{"compound": "AlGa3P2As2", "space_group": "Fmm2", "method": "HSE", "θD from elastic constants [K]": 408.0}
{"compound": "Al5Ru2Co2Pt", "space_group": "C2/m", "method": "PET-OMat-S (machine-learned potential)", "θD from elastic constants [K]": 405.4}
{"compound": "Cu2Au2Cs4TeSe2S", "space_group": "P1", "method": "HSE", "θD from elastic constants [K]": 103.4}
{"compound": "SrBaGe4Sb4", "space_group": "P2/m", "method": "N12", "θD from elastic constants [K]": 225.1}